Computed values

Q: What does r2SCAN meta-GGA give for neutral cobalt on the zirconium site in CoZrScSi2 in C2/m (pure-element reservoirs, 30-atom supercell)?
A: The defect formation enthalpy ΔH_f is 2.9 eV.

Q: What does r²SCAN+D3(BJ) give for a neutral vacant tellurium site (site 3 of 3) in ordered Cd0.875Zn0.125Se0.625Te0.375 in P3m1 (pure-element reservoirs, 48-atom supercell) (remark: doubtful: it includes the strain energy of another functional's geometry)?
A: The defect formation enthalpy ΔH_f is 2.6 eV.

Q: What does MACE-MPA-0 (machine-learned potential) give for neutral yttrium on the aluminum site (14-fold site) in Al5Y4La in P4/mmm (pure-element reservoirs, 40-atom supercell)?
A: The defect formation enthalpy ΔH_f is 1.6 eV.

Q: What does r²SCAN+SOC give for a neutral vacant tungsten site in Al5W in P-1 (in the tungsten-rich limit, using a cell of 36 atoms) (remark: doubtful: it includes the strain energy of another functional's geometry)?
A: The defect formation enthalpy ΔH_f is 2.6 eV.

Q: What does BEEF-vdW give for a neutral O vacancy (next to 1 Fe and 1 Li) in LiFePb2O6 in R3 (40-atom cell, from the pure elements) (remark: doubtful: it includes the strain energy of another functional's geometry)?
A: The defect formation enthalpy ΔH_f is 1.2 eV.

Task: estimate the MS-B86bl result for neutral carbon on the nitrogen site (site 5 of 5) in Mo3Nb3CN5 in P3m1 (pure-element reservoirs, 48-atom supercell) (remark: doubtful: it includes the strain energy of another functional's geometry).
Answer: defect formation enthalpy ΔH_f 0.4 eV

Task: estimate the DFT-LDA result for the neutral fluorine interstitial in ordered Ga0.8Al0.2P0.8As0.2 in I-4 (pure-element reservoirs, 30-atom supercell) (remark: doubtful: it includes the strain energy of another functional's geometry).
Answer: defect formation enthalpy ΔH_f -1.7 eV

Task: estimate the TM result for a neutral Ge-on-Ag antisite (site 2 of 2) in Pd12Ag3Ge in P4/mmm (32-atom cell, from the pure elements) (remark: doubtful: it includes the strain energy of another functional's geometry).
Answer: defect formation enthalpy ΔH_f -1.8 eV

Task: estimate the r2SCAN meta-GGA result for a neutral vacant rubidium site (site 1 of 2) in Rb2Po3 in Cc (in the rubidium-rich limit, using a cell of 30 atoms).
Answer: defect formation enthalpy ΔH_f 2.8 eV

Q: What does MACE-MPA-0 (machine-learned potential) give for a neutral K vacancy in KCd4As3 in R-3m (32-atom cell, from the pure elements)?
A: The defect formation enthalpy ΔH_f is 1.8 eV.

Task: estimate the PET-OMat-S (machine-learned potential) result for neutral gadolinium on the copper site in gadolinium copper oxide in Cmce (pure-element reservoirs, 28-atom supercell).
Answer: defect formation enthalpy ΔH_f -4.3 eV

Task: estimate the HSE06 hybrid DFT result for a neutral vacant iridium site (site 1 of 3) in Ir4MnY2Si3 in P-4m2 (pure-element reservoirs, 30-atom supercell) (remark: not the ground state; doubtful: it includes the strain energy of another functional's geometry).
Answer: defect formation enthalpy ΔH_f 3.1 eV

Task: estimate the WC result for neutral copper on the silver site (next to 8 Ag and 4 In) in InCuAg4 in Cm (pure-element reservoirs, 36-atom supercell) (remark: doubtful: it includes the strain energy of another functional's geometry).
Answer: defect formation enthalpy ΔH_f 0.4 eV

Q: What does DFT-LDA give for a neutral vacant magnesium site (site 2 of 5) in Mg15Si in P-6m2 (in the silicon-rich limit, using a cell of 48 atoms) (remark: doubtful: it includes the strain energy of another functional's geometry)?
A: The defect formation enthalpy ΔH_f is 0.9 eV.

Q: What does DFT (PBEsol) give for a neutral vacant gold site (next to 8 Au and 4 Cu) in CuAg2Au5 in C2/m (pure-element reservoirs, 32-atom supercell)?
A: The defect formation enthalpy ΔH_f is 0.7 eV.

Task: estimate the r²SCAN+SOC result for a neutral platinum interstitial in ZnPt4Sc2Si3 in P-4m2 (pure-element reservoirs, 30-atom supercell) (remark: doubtful: it includes the strain energy of another functional's geometry).
Answer: defect formation enthalpy ΔH_f 0.4 eV

Task: estimate the LAK result for a neutral vacant tin site in copper zinc tin sulfide in P-42m (pure-element reservoirs, 32-atom supercell) (remark: doubtful: it includes the strain energy of another functional's geometry).
Answer: defect formation enthalpy ΔH_f 3.2 eV

Q: What does HSE06 hybrid DFT give for a neutral vacant yttrium site in Zn4RuY in F-43m (pure-element reservoirs, 24-atom supercell) (remark: doubtful: it includes the strain energy of another functional's geometry)?
A: The defect formation enthalpy ΔH_f is 4.9 eV.

Task: estimate the MS-PBEl result for a neutral vacant tin site (site 4 of 4) in ordered Mg0.5Cd0.5Sn2O3 in Cm (pure-element reservoirs, 36-atom supercell) (remark: doubtful: it includes the strain energy of another functional's geometry).
Answer: defect formation enthalpy ΔH_f 1.9 eV

Task: estimate the DFT (PBEsol) result for a neutral In-on-P antisite (site 7 of 7) in In5Al3P7Sb in Pm (32-atom cell, from the pure elements) (remark: doubtful).
Answer: defect formation enthalpy ΔH_f 2.3 eV

Q: What does r2SCAN meta-GGA give for a neutral vacant oxygen site (site 3 of 3) in Sc6O5 in C2/m (in the oxygen-rich limit, using a cell of 33 atoms)?
A: The defect formation enthalpy ΔH_f is 6.2 eV.

Task: estimate the r2SCAN meta-GGA result for neutral gallium on the yttrium site in Ga3RhY3Si2 in P31m (pure-element reservoirs, 27-atom supercell).
Answer: defect formation enthalpy ΔH_f 2.7 eV

Q: What does PET-OMat-S (machine-learned potential) give for neutral tungsten on the selenium site (site 2 of 3) in Sn3WS5Se3 in Cm (pure-element reservoirs, 24-atom supercell)?
A: The defect formation enthalpy ΔH_f is 3.3 eV.

Q: What does MACE-MPA-0 (machine-learned potential) give for a neutral Pu vacancy in PuWC2 in Pnma (32-atom cell, from the pure elements)?
A: The defect formation enthalpy ΔH_f is 4.9 eV.